DFT results

## monoclinic hafnium dioxide, Rh interstitial defect (Rh$_{i}$), most stable geometry for each charge state
DD-r2SCAN results
remark: not checked against measurements
lowest principal value of the force dipole tensor at defect charge q = +1, Fermi level at the top of the valence band (positive when it dilates the crystal): 5.4 eV
P$_{2}$ (principal elastic dipole components ordered P$_{1}$ ≤ P$_{2}$ ≤ P$_{3}$, positive = expansive), q = +1, E$_{F}$ = E$_{VBM}$: 12.5 eV
maximum principal elastic dipole, charge +1, E$_{F}$ − E$_{VBM}$ = 0 (positive for expansion): 18.5 eV

## MgO (magnesia), S$_{i}$ diffusion, path: the lowest for long-range travel within one plane, charge +2
HSE06 results
remark: not checked against measurements
migration barrier: 0.62 eV

## ZnSe (zinc(II) selenide) (F$\bar{4}$3m), As substituting for Se at the Zn core of a 30° Shockley partial, Burgers vector 1/6⟨112⟩, line along ⟨110⟩, glide plane (111), core structure: glide set, unreconstructed, one defect per 16.0 Å of line
r2SCAN results
nearest-neighbour distance of As in the bulk, charge state -1: 2.36 Å
net charge on the arsenic atom from Löwdin population analysis, for the bulk defect with total charge -1: -1.46 e

## WSe$_{2}$ (tungsten(IV) selenide), knocked-on tungsten atom, 2H, struck atom bonded to 6 Se, 150-atom supercell, T = 0 K, r2SCAN+rVV10 lattice, kick direction near 3° off [$\bar{1}$010], 38° from pointing at a bonded neighbour, straight-line path 1.6 Å from the W atom 2.9 Å in front, one run after a 42.8 eV kick
r2SCAN molecular dynamics results
PKA displacement magnitude Δr(t = 98.83 fs): 2.92 Å
PKA displacement magnitude Δr(t = 140.91 fs): 3.59 Å
PKA displacement magnitude Δr(t = 210.98 fs): 4.00 Å
PKA displacement magnitude Δr(t = 316.95 fs): 4.04 Å
PKA displacement magnitude Δr(t = 474.49 fs): 3.38 Å
PKA displacement magnitude Δr(t = 705.81 fs): 3.26 Å